Simulation summary

In3Ga5P2As6 (space group P1), Ga-site Be (Be_Ga) (site 1 of 5), 1 of 10 replaced by r2SCAN+rVV10 => ΔE_sub 0.77 eV
ScGaAlN3 (space group Cmc21), Sc-site Mg (Mg_Sc), 1 of 4 replaced by r²SCAN => ΔE_sub 3.60 eV
PdTeI (space group P42/mmc), S substituting for Te, 1 in 8 by r2SCAN+SOC (remark: doubtful: it includes the strain energy of another functional's geometry) => ΔE_sub 0.30 eV
ZrIBr2 (space group Amm2), Br-site Te (Te_Br) (site 1 of 3), 1 of 16 replaced by HSE06+D3(BJ) (remark: doubtful: it includes the strain energy of another functional's geometry) => ΔE_sub 1.42 eV